Computed values

compound & symmetry & case & method & remark & result \\
\hline
alpha-quartz SiO$_2$ & #154 & ($\mathrm{P_{Si}}$–$\mathrm{H_{i}}$) defect complex, charge -1, spin 1/2, about C1 symmetry, nucleus: Si with 4 O at 1.59 to 1.63 Å, 2.96 Å from the atom with the most spin & PBEsol on HSE06 geometries & this charge is never the stable one & atomic spin population (Voronoi partitioning) 0.004 electrons \\
Si & - & ($\mathrm{In_{Si}}$–$\mathrm{O_{i}}$) defect complex, charge 0, spin 1/2, about Cs symmetry, nucleus: In with 4 Si at 2.51 to 2.65 Å, part of the defect, 2.65 Å from the atom with the most spin & HSE06 & - & atomic spin population (Voronoi partitioning) 0.145 electrons; spin-up minus spin-down p occupation in the atom's PAW sphere 0.170 electrons; N$_d$↑ − N$_d$↓ in the atom's PAW sphere 0.028 electrons \\
monoclinic HfO2 & P21/c & N on O's site, charge +2, spin 1/2, on the O site with 3 Hf at a mean 2.08 Å, about C1 symmetry, nucleus: Hf with 6 O at 2.03 to 2.28 Å and 1 N at 2.14 Å, 2.14 Å from the atom with the most spin & HSE06 & - & atomic spin population (Voronoi partitioning) -0.005 electrons; N$_d$↑ − N$_d$↓ in the atom's PAW sphere -0.008 electrons \\
4H-SiC & #186 & $\mathrm{Fe_{Si}}$ defect, 4H polytype, charge +2, spin 1, on the hexagonal site of Si, about C3v symmetry, nucleus: Fe with 4 C at 1.91 Å, part of the defect and with the most spin & HSE06 & may be spin-contaminated & atomic spin population (Voronoi partitioning) 2.826 electrons; integrated s spin density inside the atomic PAW sphere 0.023 electrons; spin-up minus spin-down p occupation in the atom's PAW sphere -0.027 electrons; N$_d$↑ − N$_d$↓ in the atom's PAW sphere 2.737 electrons \\
rutile SnO$_2$ & - & $\mathrm{N_{O}}$ defect, charge +1, spin 1, about Cs symmetry, nucleus: Sn with 5 O at 1.99 to 2.06 Å and 1 N at 2.43 Å, 2.43 Å from the atom with the most spin & PBEsol on HSE06 geometries & this charge is never the stable one & atomic spin population (Voronoi partitioning) 0.009 electrons \\
C & #227 & $\mathrm{As_{C}}$ defect, charge 0, spin 1/2, about C3v symmetry, nucleus: C with 3 C at 1.52 Å and 1 As at 1.79 Å, 1.79 Å from the atom with the most spin & r²SCAN on HSE06 geometries & the cell is far too small for this state & atomic spin population (Voronoi partitioning) 0.025 electrons \\
zinc blende Si$_{0.5}$Ge$_{0.5}$ & - & $\mathrm{Ge_{i}}$ defect, an ordered alloy, charge +1, spin 1/2, about Cs symmetry, nucleus: Ge with 3 Si at 2.39 to 2.42 Å and 1 Ge at 2.48 Å, 3.19 Å from the atom with the most spin & r²SCAN on HSE06 geometries & this charge is never the stable one & atomic spin population (Voronoi partitioning) 0.028 electrons \\
beta-Si$_3$N$_4$ & - & $\mathrm{Cr_{Si}}$ defect, charge +1, spin 1/2, about Cs symmetry, nucleus: Si with 4 N at 1.72 to 1.77 Å, 3.06 Å from the atom with the most spin & PBEsol on HSE06 geometries & - & atomic spin population (Voronoi partitioning) 0.004 electrons \\
sinoite (Si$_2$N$_2$O) & - & ($\mathrm{V_{O}}$–$\mathrm{V_{O}}$) defect complex, charge +1, spin 1/2, about Cs symmetry, nucleus: Si with 3 N at 1.69 to 1.70 Å, with the most spin, mean of 2 alike & HSE06 & this charge is never the stable one & atomic spin population (Voronoi partitioning) 0.300 electrons; integrated s spin density inside the atomic PAW sphere 0.018 electrons; spin-up minus spin-down p occupation in the atom's PAW sphere 0.056 electrons; N$_d$↑ − N$_d$↓ in the atom's PAW sphere 0.018 electrons \\
hafnon (HfSiO$_4$) & - & $\mathrm{V_{Si}}$ defect, charge -2, spin 1, about C2 symmetry, nucleus: Hf with 8 O at 2.05 to 2.27 Å, 2.05 Å from the atom with the most spin, mean of 2 alike & DD-PBE0 on HSE06 geometries & this charge is never the stable one & atomic spin population (Voronoi partitioning) -0.004 electrons \\